r2SCAN+rVV10 predicts that Ga$_2$C$_2$ON$_4$ [No. 1] has a formation enthalpy of -0.53 eV/atom.
DFT-r2SCAN predicts that TaMoCrC [No. 129] has a formation enthalpy of -0.34 eV/atom.
r2SCAN+rVV10 gives Cs$_2$Ba$_3$Bi$_4$ [No. 62] a density of 6.21 g/cm³, a ΔE vs. competing phases of 11 meV atom⁻¹ and a crystal binding energy relative to isolated atoms of 2.97 eV/atom.
r2SCAN+rVV10 predicts that LaBiRuO5 [P21/c] (remark: the magnetic order is undecided) has a maximum on-site magnetic moment of 1.08 μ_B, a net magnetization of 0.22 T, a magnitude of the spin polarisation of the Fermi-level density of states of 100 % and a FM stabilisation energy against the most favourable competing order of 0.0 meV per magnetic atom.